Within scalar-relativistic ωB97M-V, the Ga + Ba system (two neutral atoms in free space) (lowest electronic state found, head-on collision, by centre-of-mass energy) (remark: not checked against measurements) is found to have a r_min at 1000 eV of 0.659 Å and a r_min at 3000 eV of 0.4673 Å.
the Xe + Hg system (two neutral atoms in free space) (lowest electronic state found, head-on collision, by centre-of-mass energy) was studied in scalar-relativistic Hartree-Fock (remark: not checked against measurements), where its r_min at 1000 eV equals 0.787 Å and its r_min at 3000 eV equals 0.576 Å.
Within scalar-relativistic LDA, the Fe + Ir system (two neutral atoms in free space) (lowest electronic state found, head-on collision, by centre-of-mass energy) (remark: not checked against measurements; lacks spin-orbit coupling, which matters here) is found to have a r_min at 1 eV of 1.571 Å, a r_min at 3 eV of 1.524 Å, a r_min at 10 eV of 1.413 Å, a r_min at 30 eV of 1.259 Å and a r_min at 100 eV of 1.053 Å.
Within scalar-relativistic PBE0, the Li + Ag system (two neutral atoms in free space) (lowest electronic state found, head-on collision, by centre-of-mass energy) (remark: not checked against measurements) is found to have a r_min at 1000 eV of 0.3255 Å and a r_min at 3000 eV of 0.1928 Å.